TS2 of aqueous Si-N scission by OH⁻ (silicon nitride modeled as the cluster SiF₃-NH₂), 3 further explicit waters, etchant at 1 mol/L, associative path; at this point: 2 H transfers
functional: ωB97M-V/SMD//B3LYP-D4
WBI(Si–N_leaving): 0.85
q_IAO(central Si): 1.97 e
IAO charge on the leaving N: -1.06 e

aqueous SiF-NH at a corner of the cage Si4(NH)6, whose other corners bear H, before any attack on the bond shown by the dash
functional: ωB97M-V/SMD//B3LYP-D4
WBI(Si–N_leaving): 0.77
q_IAO(central Si): 1.85 e
IAO charge on the leaving N: -1.21 e
energy of the highest occupied molecular orbital: -9.376 eV
orbital energy of the possibly diffuse LUMO: 0.740 eV

second intermediate in the aqueous cleavage of the Si-N bond of Si(NH2)3-NHCH3 (a cluster model of SiCN) by acid hydrolysis with H3O⁺, 3 further explicit waters, etchant at 1 mol/L, associative path; at this point: adduct
functional: ωB97M-V/SMD//B3LYP-D4
WBI(Si–N_leaving): 0.43
q_IAO(central Si): 1.73 e
IAO charge on the leaving N: -0.61 e
WBI of the newly formed Si–O bond: 0.73

first transition state in the aqueous cleavage of the Si-N bond of Si(NH2)2F-NHSiH3 (a cluster model of silicon nitride) by HF with H3O⁺, 3 further explicit waters, etchant at 1 mol/L, its parts already together, associative path; at this point: Si-F forms and 3 H transfers
functional: ωB97M-V/SMD//B3LYP-D4
WBI(Si–N_leaving): 0.84
q_IAO(central Si): 1.88 e
IAO charge on the leaving N: -1.19 e
Si-F Wiberg bond order (forming bond): 0.12

sixth transition state in the aqueous cleavage of the Si-N bond of Si(OSiH3)(NH2)2-NHSiH3 (a cluster model of silicon oxynitride) by acid hydrolysis with H3O⁺, 3 further explicit waters, etchant at 1 mol/L, associative path; at this point: Si-N breaks
functional: ωB97M-V/SMD//B3LYP-D4
WBI(Si–N_leaving): 0.16
q_IAO(central Si): 1.80 e
IAO charge on the leaving N: -0.99 e

the intermediate in the aqueous cleavage of the Si-N bond of Si(NHSiH3)3-NH2 (a cluster model of silicon nitride) by HF2⁻ with NH4⁺, 3 further explicit waters, etchant at 1 mol/L, its parts already together, associative path; at this point: adduct
functional: ωB97M-V/SMD//B3LYP-D4
WBI(Si–N_leaving): 0.46
q_IAO(central Si): 1.73 e
IAO charge on the leaving N: -0.78 e
WBI of the newly formed Si–F bond: 0.43

fifth intermediate in the aqueous cleavage of the Si-N bond of Si(NH2)3-NH2 (a cluster model of silicon nitride) by HF with acetic acid, 3 further explicit waters, etchant at 1 mol/L, its parts already together, associative path; at this point: adduct
functional: ωB97M-V/SMD//B3LYP-D4
WBI(Si–N_leaving): 0.47
q_IAO(central Si): 1.78 e
IAO charge on the leaving N: -0.76 e

the fifth transition state in the aqueous cleavage of the Si-N bond of Si(NHSiH3)2F-NHSiH3 (a cluster model of silicon nitride) by water (helped by H2SO4), 3 further explicit waters, etchant at 1 mol/L, its parts already together, associative path; at this point: Si-O breaks
functional: ωB97M-V/SMD//B3LYP-D4
WBI(Si–N_leaving): 0.70
q_IAO(central Si): 1.79 e
IAO charge on the leaving N: -1.20 e

first transition state in the aqueous cleavage of the Si-N bond of Si(OH)3-NHSi(OH)3 (a cluster model of silicon nitride) by acid hydrolysis with H3O⁺, 3 further explicit waters, etchant at 1 mol/L, associative path; at this point: Si-O forms
functional: ωB97M-V/SMD//B3LYP-D4
WBI(Si–N_leaving): 0.52
q_IAO(central Si): 1.88 e
IAO charge on the leaving N: -0.97 e
Si-O Wiberg bond order (forming bond): 0.20

third transition state in the aqueous cleavage of the Si-N bond of Si(NH2)3-NHSiH3 (a cluster model of silicon nitride) by HF with H3O⁺, 3 further explicit waters, etchant at 1 mol/L, its parts already together, associative path; at this point: 2 H transfers
functional: ωB97M-V/SMD//B3LYP-D4
WBI(Si–N_leaving): 0.69
q_IAO(central Si): 1.76 e
IAO charge on the leaving N: -1.19 e

fourth transition state in the aqueous cleavage of the Si-N bond of SiF2-NH in the ring SiF2NH(SiH2NH)2 (a cluster model of silicon nitride) by water, 3 further explicit waters, in pure water, associative path; at this point: Si-N breaks
functional: ωB97M-V/SMD//B3LYP-D4
WBI(Si–N_leaving): 0.21
q_IAO(central Si): 1.94 e
IAO charge on the leaving N: -0.99 e

first intermediate in the aqueous cleavage of the Si-N bond of SiCl(OH)2-NHSiH3 (a cluster model of nitride with leftover Cl) by HF, 3 further explicit waters, etchant at 1 mol/L, associative path; at this point: adduct
functional: ωB97M-V/SMD//B3LYP-D4
WBI(Si–N_leaving): 0.80
q_IAO(central Si): 1.77 e
IAO charge on the leaving N: -1.18 e
WBI of the newly formed Si–F bond: 0.47

the first intermediate in the aqueous cleavage of the Si-N bond of Si(NH2)2F-NH2 (a cluster model of silicon nitride) by acid hydrolysis with H3O⁺, 3 further explicit waters, etchant at 1 mol/L, associative path; at this point: adduct
functional: ωB97M-V/SMD//B3LYP-D4
WBI(Si–N_leaving): 0.77
q_IAO(central Si): 1.81 e
IAO charge on the leaving N: -1.02 e
WBI of the newly formed Si–O bond: 0.45

fifth transition state in the aqueous cleavage of the Si-N bond of Si(NH2)2(OH)-NHSiH3 (a cluster model of silicon nitride) by HF, 3 further explicit waters, etchant at 1 mol/L, associative path; at this point: H transfer
functional: ωB97M-V/SMD//B3LYP-D4
WBI(Si–N_leaving): 0.51
q_IAO(central Si): 1.80 e
IAO charge on the leaving N: -1.03 e

first transition state in the aqueous cleavage of the Si-N bond of Si(NH2)3-NHSiH3 (a cluster model of silicon nitride) by acid hydrolysis with H3O⁺, 3 further explicit waters, etchant at 1 mol/L, associative path; at this point: Si-O forms
functional: ωB97M-V/SMD//B3LYP-D4
WBI(Si–N_leaving): 0.79
q_IAO(central Si): 1.74 e
IAO charge on the leaving N: -1.19 e
Si-O Wiberg bond order (forming bond): 0.16

the third intermediate in the aqueous cleavage of the Si-N bond of Si(NH2)3-N(SiH3)2 (a cluster model of silicon nitride) by water (helped by NH3), 3 further explicit waters, etchant at 1 mol/L, associative path; at this point: adduct
functional: ωB97M-V/SMD//B3LYP-D4
WBI(Si–N_leaving): 0.55
q_IAO(central Si): 1.68 e
IAO charge on the leaving N: -1.32 e
WBI of the newly formed Si–O bond: 0.82

first transition state in the aqueous cleavage of the Si-N bond of Si(OH)3-NH2 (a cluster model of silicon nitride) by H3PO4 with H3O⁺, 3 further explicit waters, etchant at 1 mol/L, its parts already together, associative path; at this point: Si-O forms
functional: ωB97M-V/SMD//B3LYP-D4
WBI(Si–N_leaving): 0.51
q_IAO(central Si): 1.89 e
IAO charge on the leaving N: -0.78 e
Si-O Wiberg bond order (forming bond): 0.21

first intermediate of Si-N bond cleavage by OH⁻ in the silicon nitride cluster model SiF₃-NHSi(OH)₃ in aqueous solution, 3 further explicit waters, etchant at 1 mol/L, associative path; at this point: adduct
functional: ωB97M-V/SMD//B3LYP-D4
WBI(Si–N_leaving): 0.72
q_IAO(central Si): 1.95 e
IAO charge on the leaving N: -1.21 e
WBI of the newly formed Si–O bond: 0.68

fourth intermediate in the aqueous cleavage of the Si-N bond of Si(OSiH3)2(NH2)-NHSiH3 (a cluster model of silicon oxynitride) by HF2⁻, 3 further explicit waters, etchant at 1 mol/L, associative path; at this point: adduct
functional: ωB97M-V/SMD//B3LYP-D4
WBI(Si–N_leaving): 0.40
q_IAO(central Si): 1.83 e
IAO charge on the leaving N: -0.92 e

eighth transition state in the aqueous cleavage of the Si-N bond of Si(NH2)2F-NHSiH3 (a cluster model of silicon nitride) by water (helped by H2PO4⁻), 3 further explicit waters, etchant at 1 mol/L, associative path; at this point: Si-N breaks
functional: ωB97M-V/SMD//B3LYP-D4
WBI(Si–N_leaving): 0.11
q_IAO(central Si): 1.86 e
IAO charge on the leaving N: -1.01 e

second transition state in the aqueous cleavage of the Si-N bond of Si(OH)3-NH2 (a cluster model of silicon nitride) by water (helped by ethylenediamine), 3 further explicit waters, etchant at 1 mol/L, associative path; at this point: H transfer
functional: ωB97M-V/SMD//B3LYP-D4
WBI(Si–N_leaving): 0.38
q_IAO(central Si): 1.84 e
IAO charge on the leaving N: -0.76 e

the second intermediate in the aqueous cleavage of the Si-N bond of SiF3-NHSiH3 (a cluster model of silicon nitride) by water (helped by NH4⁺), 3 further explicit waters, etchant at 1 mol/L, associative path; at this point: adduct
functional: ωB97M-V/SMD//B3LYP-D4
WBI(Si–N_leaving): 0.69
q_IAO(central Si): 1.96 e
IAO charge on the leaving N: -1.17 e
WBI of the newly formed Si–O bond: 0.69

first intermediate in the aqueous cleavage of the Si-N bond of Si(NH2)2(OH)-NHSiH3 (a cluster model of silicon nitride) by F⁻, 3 further explicit waters, etchant at 1 mol/L, associative path; at this point: adduct
functional: ωB97M-V/SMD//B3LYP-D4
WBI(Si–N_leaving): 0.72
q_IAO(central Si): 1.78 e
IAO charge on the leaving N: -1.18 e
WBI of the newly formed Si–F bond: 0.42

second intermediate in the aqueous cleavage of the Si-N bond of Si(NH2)2F-NH2 (a cluster model of silicon nitride) by HF with H3O⁺, 3 further explicit waters, etchant at 1 mol/L, its parts already together, associative path; at this point: adduct
functional: ωB97M-V/SMD//B3LYP-D4
WBI(Si–N_leaving): 0.50
q_IAO(central Si): 1.91 e
IAO charge on the leaving N: -0.78 e